Computed values

At the r²SCAN+rVV10 level, MnNb₂S₄ [Pnnm] shows a net magnetic moment of 0.00 μB per atom.

According to r2SCAN, TmMg₂Ir₄B [P2/m] (remark: 4f moments left out) has a net magnetic moment of 0.00 μB per atom.

According to r²SCAN+rVV10, Ba₄P₂O [I4/mmm] has a net magnetic moment of 0.00 μB per atom.

At the r²SCAN+rVV10 level, K2NiFeO4 [I-4] shows a net magnetic moment of 0.25 μB per atom.

At the PBE level, A15 V₃Sb shows a net magnetic moment of 0.00 μB per atom.

According to PBE, Bi2Sb2Te3 [R-3m] has a net magnetic moment of 0.00 μB per atom.

According to r2SCAN, Ni₃Sn [Fm3̄m] has a net magnetic moment of 0.00 μB per atom.

At the r²SCAN+D4 level, TaI₄Br [C2/c] shows a net magnetic moment of 0.00 μB per atom.

According to r2SCAN, TaNCl [Pmmn] has a net magnetic moment of 0.00 μB per atom.

At the r2SCAN level, Ba₂MnO₂(CO₃) [Pmc2₁] shows a net magnetic moment of 0.00 μB per atom.

According to PBE, HfNiGa [P6̄2m] has a net magnetic moment of 0.00 μB per atom.

At the r2SCAN level, UTa₄C₅ [P6₃/mmc] (remark: the magnetic order is undecided) shows a net magnetic moment of 0.00 μB per atom.

At the PBE level, LiInI₄ [I4̄] shows a net magnetic moment of 0.00 μB per atom.

At the r²SCAN+U level, ScCrF₆ [R3̄] shows a net magnetic moment of 0.00 μB per atom.

According to r²SCAN+U, NiMnF₄ [C2/c] has a net magnetic moment of 0.50 μB per atom.

According to r²SCAN+rVV10, Cs₂LaTe₂Cl [P3̄m1] has a net magnetic moment of 0.00 μB per atom.